DFT results

PBEsol predicts that the (11-20) facet of Pb4CdS3Se2 in R3m (4.2 Å film) has a conduction band minimum below the vacuum level of 3.18 eV.
PET-OMat-S (machine-learned potential) gives the (001) facet of FePd2Ni6 in C2/m (10.8 Å film) a γ_surf of 1.84 J/m2.
r²SCAN predicts that LuMn2C2 in Fddd has a volume of 11.0 Å3/atom.
r²SCAN gives Ni substituting for Cu in AuCuIn in I4mm (1 in 9) a lattice parameter along the a axis of 3.425 angstrom, a length of lattice vector c of 8.654 angstrom, an average distance from the dopant site to its 10 nearest neighbors of 2.821 angstrom and a volumetric strain based on volume per atom of -0.705 %.
r²SCAN gives CoIr2Ni3GeSi5 in Pmm2 a DOS within ~0.4 eV of EF of 0.286 states/eV per atom, a spin polarization around the Fermi energy of -11.89 %, a largest local magnetic moment (spin contribution) of 0.673 Bohr magnetons and an enthalpy of mixing ΔH_mix from the Pmm2 end members Co3Ni3GeSi5 and Ir3Ni3GeSi5 of 8.634 meV per atom.
HSE06 predicts that the (010) facet of CoAl2Si2 in C2/m (7.3 Å film) (remark: doubtful: it includes the strain energy of another functional's geometry) has a γ_surf of 1.43 J/m2.
PET-OMat-S (machine-learned potential) gives BaCoGe in P4/nmm a lowest Γ-point phonon frequency excluding acoustic modes (imaginary reported as negative) of 56.23 cm-1.
PBEsol+D3(BJ) gives the (001) facet of CsKO in C2/m (20.3 Å film) an E_vac − E_VBM of 1.99 eV.
PBEsol gives a neutral Vac_Hf center (site 1 of 2) in Hf3GeO8 in P2/m (24-atom cell) a total magnetic moment per cell of 4 Bohr magnetons and a largest local magnetic moment (spin contribution) of 0.756 Bohr magnetons.
r²SCAN predicts that the (110) facet of NbV4Fe5 in P4/mmm (4.0 Å film) (remark: doubtful) has a DOS within ~0.2 eV of EF of 0.788 states/eV per atom, a spin polarization around the Fermi energy of -17.39 % and a largest local magnetic moment (spin contribution) of 2.664 Bohr magnetons.
PBEsol+DMFT gives a Pt_Ni center in FeNiAs in P-62m (1 in 9) (remark: not the ground state) a maximum PM-phase persistent d-shell moment of 1.675 Bohr magnetons and an instantaneous d-shell moment (maximum over sites) of 2.249 Bohr magnetons.
HSE06 predicts that Fr2SnI4 in I4/mmm has a volume of 54.8 Å3/atom.
DSH predicts that a neutral O_i center in Rb3BiF6 in R3 (30-atom cell) (remark: doubtful) has a calculated largest energy gap near the Fermi level of 4.605 eV.
r²SCAN gives the (010) facet of TiMoAl2 in Imm2 (12.6 Å film) a DOS within ~0.2 eV of EF of 0.652 states/eV per atom.
r²SCAN gives Sn substituting for Zr in Zr2Si in I4/mcm (1 in 16) a DOS within ~0.4 eV of EF of 0.525 states/eV per atom.
HSE03 predicts that a neutral Vac_Pt center (next to 1 Pt and 4 Sb) in BaPt2Sb2 in C2/m (40-atom cell) has a DOS within ~0.4 eV of EF of 0.431 states/eV per atom.
PBEsol gives the (100) facet of Rh2AgSn2 in P4/mbm (11.3 Å film) a γ_surf of 1.68 J/m2.
PBEsol predicts that Ti4Mo2CoNi in I4/mmm has a volume of 14.1 Å3/atom.
LDA predicts that the (001) facet of KNaZnO2 in C2/c (4.4 Å film) (remark: doubtful: it includes the strain energy of another functional's geometry) has a γ_surf of 0.58 J/m2.
PBEsol gives BaSrMgH6 in P3m1 a volume of 12.7 Å3/atom.
MACE-MPA-0 (machine-learned potential) gives Cu5NiAl6 in P2/m (remark: doubtful: it relaxed to a cell whose proportions differ from the given one's by over 8%) a Debye temperature derived from elastic moduli of 387.6 K.
BEEF-vdW predicts that the (100) facet of Pt3Cu4 in I4/mmm (5.5 Å film) (remark: doubtful: it includes the strain energy of another functional's geometry) has a γ_surf of 1.53 J/m2.
r²SCAN predicts that the (001) facet of K3WS4 in I-43m (15.2 Å film) has a work function of 3.15 eV.
HSE06 predicts that the (11-20) facet of BeHgZn2S4 in R3m (9.4 Å film) has a calculated minimum direct band gap of 2.737 eV.